formula & system & theory & remark & C–H distance in the transition state, breaking bond [Å] & TS imaginary mode frequency with a frozen slab (absolute value) [cm-1] & net Bader charge of the adsorbate at the transition state [e] & ZPE correction to E$_a$,fwd [eV] \\
\hline
reaction Ir(MeCp)(chd)* → Ir(cyclo[CH2CHCHCHCHCH])(MeCp)* + H* on Ir(211) precovered with 7.7 O per nm² & 1.82 nm² cell, chd: 1,3-cyclohexadiene & rev-vdW-DF2 & the barrier may be far too high, as the path may not begin at the reactant's lowest pose & 1.56 & 506 & 0.24 & -0.19 \\